Simulation summary

We ran HISS on neutral lanthanum on the indium site in LaY$_{2}$InO in P4/mmm (30-site supercell) and found that its N(E) within ~0.4 eV of E$_{F}$ is 0.555 states/eV per atom.
When the (110) face of Sr$_{3}$MgIn$_{2}$ in P4/mmm (5.7 Å thick) is calculated with DFT-HSE06, the N(E) within ~0.2 eV of E$_{F}$ is 0.798 states/eV per atom.
When the (100) face of Co$_{3}$NiCu$_{3}$ in I4mm (6.2 Å thick) is calculated with DFT-r2SCAN, the calculated energy gap is 0.00 eV.
When Mn2Co2Ni5 in C2/m is calculated with TM, the N(E) within ~0.4 eV of E$_{F}$ is 1.031 states/eV per atom, the spin polarization ratio near the Fermi energy is -39.11 % and the highest spin magnetic moment among all atomic sites is 3.332 μ_B.
We ran DFT-HSE06 on Cu2FeAlO4 in P-3m1 and found that its highest spin magnetic moment among all atomic sites is 4.142 μ_B.
When a neutral vanadium antisite on the Nb site (site 2 of 2) in Nb₂WVS₈ in No. 25 (24-atom cell) is calculated with DFT-PBEsol, the N(E) within ~0.4 eV of E$_{F}$ is 0.582 states/eV per atom, the spin polarization ratio near the Fermi energy is -1.33 %, the total magnetic moment per cell is 1.429 μ_B and the highest spin magnetic moment among all atomic sites is 0.820 μ_B.
We ran DFT-HSE06 on the (100) face of Pd$_{8}$AgZn$_{2}$ in C2/m (6.5 Å thick) (remark: doubtful: it includes the strain energy of another functional's geometry) and found that its specific surface energy is 1.52 J/m².
We ran rev-vdW-DF2 on Sn substituting for As in Rb4PtAs2 in R-3m (1 in 8) (remark: doubtful: it includes the strain energy of another functional's geometry) and found that its energy of substitution is 1.00 eV.
When a neutral nitrogen interstitial in Ca$_{2}$Ni$_{3}$CuSi$_{2}$ in P3m1 (32-atom host supercell, chemical potentials taken from the elemental phases) is calculated with SevenNet-0 (machine-learned potential), the energy of formation is -0.23 eV.
We ran DFT-HSE06 on the (110) face of Cs$_{5}$HF$_{4}$ in I4/m (20.1 Å thick) and found that its electron affinity χ is 0.51 eV.
When a 2D sheet of ordered GaTe$_{0.5}$S$_{0.5}$ in P6$_{3}$mc (number of layers: 1) is calculated with SCAN+rVV10 (remark: doubtful), the ionization potential is 4.97 eV.
We ran DFT-r2SCAN on MgAg$_{2}$GeTe$_{4}$ in I-42m and found that its formation enthalpy is -0.32 eV/atom.